Q: What does r2SCAN give for B-substituted InGaZnO₄ (R3m, 11.1% of the Ga sublattice, 1.4×10²¹ cm⁻³) (Ga–Zn layer-segregated crystal, periodically repeated neutral dopant, fixed undoped r2SCAN cell, mirror-only (m) site) (remark: not checked against measurements; the cell's shape limits the site symmetry; another form is close in energy, and other methods may prefer it)?
A: The mean bond distance between the boron atom and its first neighbours is 1.876 Å, the smallest interatomic separation between B and its nearest neighbors (NN) is 1.486 Å, the maximum nearest-neighbour distance of B is 3.242 Å, the off-site displacement of the boron atom is 0.43 Å and the average nearest-neighbor distance of the replaced atom in the undoped crystal is 1.932 Å.

Q: What does r2SCAN give for β-Ga₂O₃ (space group C2/m) doped with 6.3×10²⁰ cm⁻³ B substituting for 1.67% of the Ga (periodic dopant array (neutral), site among 4 O, lattice not relaxed for doping (undoped r2SCAN), Cs point group at the site) (remark: not checked against measurements; another form is close in energy, and other methods may prefer it)?
A: The mean bond distance between the boron atom and its first neighbours is 1.684 Å, the smallest interatomic separation between B and its nearest neighbors (NN) is 1.388 Å, the maximum nearest-neighbour distance of B is 2.522 Å, the off-site displacement of the boron atom is 0.57 Å, the average nearest-neighbor distance of the replaced atom in the undoped crystal is 1.847 Å and the average relative change in lattice parameter for an unconstrained cell is -0.128 %.

Q: What does r2SCAN give for Si₃Ge:B (P-4m2, [B] = 1.9×10²⁰ cm⁻³, 0.521% of Si sites) (ordered alloy, periodic array of neutral dopants, site beside 4 Si, at the undoped r2SCAN lattice, site symmetry -42m) (remark: not checked against measurements; another form is close in energy, and other methods may prefer it)?
A: The mean bond distance between the boron atom and its first neighbours is 2.087 Å, the off-site displacement of the boron atom is 0.00 Å, the average nearest-neighbor distance of the replaced atom in the undoped crystal is 2.362 Å, the average relative change in lattice parameter for an unconstrained cell is -0.117 %, the lattice strain parallel to c on releasing the cell constraint is -0.103 % and the eigenstrain perpendicular to the c axis is -0.124 %.